With DFT (PBEsol), we obtain for Ni2Pt7 (Fmmm) a magnetization M of 0.32 μB per atom.
With CHGNet 0.3.0+D3(BJ) (machine-learned potential), we obtain for K2LaNb5O15 (P4/mbm) (-3.6% equibiaxial strain in (001)) a cell volume per atom of 13.1 Å^3/atom.
Calculations on zeta-MnZn13 with DFT (PBEsol) yield a cell volume per atom of 13.9 Å^3/atom.
With r2SCAN+rVV10, we obtain for Hf2VS2Se4 (P-3m1) (+1.6% uniaxial strain along [0001]) a DOS within ~0.2 eV of E_F of 0.232 states/eV per atom, a spin polarization ratio near the Fermi energy of 77.93 %, a highest spin moment of any atom of 1.412 μB, a ΔE vs. the undeformed cell of 0.519 meV/atom and an axial stress under uniaxial loading (tensile positive) of 0.477 GPa.